Calculated properties

a mean-field microkinetic model on RPBE//rev-vdW-DF2 (worse than guessing on published processes) predicts that thermal ALD of Ir on Ir(211) using Ir(EtCp)(COD) and O3 (doses: 10 Pa for 2 s then 100 Pa for 10 s, with 5 s purges, cod: 1,5-cyclooctadiene) (remark: this model missed its lab check; every site acts as a step edge in the model; the precursor already loosens a ligand as it lands; the model has no sink for the precursor's carbon, so any that stays limits growth; crowding rests on a rough rule; saturation is unsure, as dense layers rebuild the surface; etching, with solid C favoured; that may be false, as this functional puts deposition too far uphill; etching may be this functional's error) has a net Ir deposition per ALD cycle at 100 °C of -6.6e+06 atoms/nm² and a net Ir deposition per ALD cycle at 200 °C of -5.8e+06 atoms/nm².